Calculated properties

DFT-PBEsol gives Hf2PdTe6 (R-3) (remark: doubtful: the cell and its end members may not have kept one structure) a mixing energy relative to PdTe2 and HfTe2 in the P-3m1 structure of 95.09 meV atom⁻¹.